DFT results

LuCuSi (space group P63mc) (+2% biaxial strain in the (0001) plane) was studied in PBEsol, where its electronic density of states near the Fermi level (within about 0.2 eV) equals 0.174 states/eV per atom, its E(ε) − E(0) equals 8.953 meV per atom and its mean in-plane stress (negative in compression) equals 4.280 GPa.
Within HSE06, Pd8TeS (space group P-4) (-2.4% biaxial strain in the (001) plane, other dimensions held) is found to have an electronic density of states near the Fermi level (within about 0.2 eV) of 0.324 states/eV per atom, an E(ε) − E(0) of 19.39 meV per atom and a mean in-plane stress (negative in compression) of -8.790 GPa.
Within r2SCAN, AgV3 (space group Cmmm, #65) (in the Mo3Ag lattice) is found to have an electronic density of states near the Fermi level (within about 0.2 eV) of 1.147 states/eV per atom and a mean Fermi velocity ⟨v_F⟩ of 2.539 10⁵ m/s.
Within AM05, NiRh2Co (space group I-4m2, #119) is found to have an electronic density of states near the Fermi level (within about 0.2 eV) of 1.830 states/eV per atom, a mean Fermi velocity ⟨v_F⟩ of 2.258 10⁵ m/s, a degree of spin polarisation around E_F of -9.00 % and a maximum site-projected spin moment of 1.635 Bohr magnetons.
La2CuC (space group Immm) was studied in HSE06, where its electronic density of states near the Fermi level (within about 0.2 eV) equals 0.532 states/eV per atom and its mean Fermi velocity ⟨v_F⟩ equals 3.954 10⁵ m/s.
YNiZn4 (space group R3m) (on the lattice of YPdZn4) was studied in PBEsol, where its electronic density of states near the Fermi level (within about 0.2 eV) equals 0.576 states/eV per atom.
Within r2SCAN, LaCuPdIn (space group R3m) (on the lattice of LaPtPdIn) is found to have an electronic density of states near the Fermi level (within about 0.2 eV) of 0.702 states/eV per atom, a mean Fermi velocity ⟨v_F⟩ of 4.469 10⁵ m/s, a direction-averaged Drude plasma frequency of 4.803 eV, a bare in-plane plasma frequency ω_p,ab of 5.504 eV, a free-carrier plasma energy in the c direction of 2.933 eV and an orientationally averaged ρλ figure of merit of 12.15 10⁻¹⁶ Ω m².
ordered Zr0.75Hf0.25Zn (space group P4/mmm, #123) was studied in WC, where its electronic density of states near the Fermi level (within about 0.2 eV) equals 0.273 states/eV per atom.